Crystal  Space group  Functional  Result
monoclinic manganese(II) antimonate (MnSb$_2$O$_6$)  C2/m  r²SCAN+U  mean Bader charge (Mn) 1.64 e; mean Bader charge (Sb) 3.02 e; mean Bader charge (O) -1.28 e
orthorhombic K$_2$AgCaBr$_5$  Cmc2$_1$  r²SCAN+rVV10  mean Bader charge (K) 0.85 e; mean Bader charge (Ag) 0.45 e; mean Bader charge (Ca) 1.57 e; mean Bader charge (Br) -0.74 e
orthorhombic K$_2$CuCrSe$_4$  Fddd  r²SCAN+rVV10  mean Bader charge (K) 0.82 e; mean Bader charge (Cu) 0.41 e; mean Bader charge (Cr) 1.14 e; mean Bader charge (Se) -0.80 e
monoclinic CeCd$_2$I$_8$  C2/m  r²SCAN+rVV10  mean Bader charge (Ce) 1.86 e; mean Bader charge (Cd) 0.80 e; mean Bader charge (I) -0.43 e
triclinic TaV$_2$S$_6$  P$\bar{1}$  r²SCAN+rVV10  mean Bader charge (Ta) 2.15 e; mean Bader charge (V) 1.55 e; mean Bader charge (S) -0.87 e
orthorhombic PdGe$_4$  Ccce  r2SCAN meta-GGA  mean Bader charge (Pd) -0.60 e; mean Bader charge (Ge) 0.15 e
tetragonal ScAu$_2$Al$_2$  I4/mmm  r2SCAN meta-GGA  mean Bader charge (Sc) 1.69 e; mean Bader charge (Au) -2.65 e; mean Bader charge (Al) 1.80 e
Cs2Gd7SiCl18  R-3  r²SCAN+rVV10  mean Bader charge (Cs) 0.90 e; mean Bader charge (Gd) 1.94 e; mean Bader charge (Si) -1.94 e; mean Bader charge (Cl) -0.75 e
NaLi2Ba3H9  P-3m1  r2SCAN meta-GGA  mean Bader charge (Na) 0.79 e; mean Bader charge (Li) 0.87 e; mean Bader charge (Ba) 1.41 e; mean Bader charge (H) -0.75 e
NaPbAlF6  P-31c  r2SCAN meta-GGA  mean Bader charge (Na) 0.90 e; mean Bader charge (Pb) 1.67 e; mean Bader charge (Al) 2.64 e; mean Bader charge (F) -0.87 e
Cs2AgAlCl6  P-3m1  r²SCAN+rVV10  mean Bader charge (Cs) 0.88 e; mean Bader charge (Ag) 0.59 e; mean Bader charge (Al) 2.47 e; mean Bader charge (Cl) -0.80 e
orthorhombic KNaTe  Pnma  r²SCAN+rVV10  mean Bader charge (K) 0.78 e; mean Bader charge (Na) 0.81 e; mean Bader charge (Te) -1.59 e
monoclinic TiAu$_4$Zn  C2/m  r2SCAN meta-GGA  mean Bader charge (Ti) 1.62 e; mean Bader charge (Au) -0.57 e; mean Bader charge (Zn) 0.66 e
tetragonal Mg$_3$Ag$_7$Ga$_2$  I4/mmm  r2SCAN meta-GGA  mean Bader charge (Mg) 1.58 e; mean Bader charge (Ag) -0.61 e; mean Bader charge (Ga) -0.24 e
trigonal KBaYBr$_6$  P$\bar{3}$1c  r²SCAN+rVV10  mean Bader charge (K) 0.86 e; mean Bader charge (Ba) 1.58 e; mean Bader charge (Y) 2.10 e; mean Bader charge (Br) -0.76 e
LuFe2O4  Pm  r²SCAN+U  mean Bader charge (Lu) 2.18 e; mean Bader charge (Fe) 1.66 e; mean Bader charge (O) -1.37 e